DFT results

| crystal | space group | theory | imaginary part of the interband dielectric function at 0.5 eV | imaginary part of the interband dielectric function at 0.75 eV | imaginary part of the interband dielectric function at 1 eV | imaginary part of the interband dielectric function at 1.25 eV | imaginary part of the interband dielectric function at 1.5 eV | imaginary part of the interband dielectric function at 2 eV |
|---|---|---|---|---|---|---|---|---|
| ZnNi2Mg3La2 | Cm, No. 8 | r²SCAN | 59 | 42 | 31 | 25 | 24 | 26 |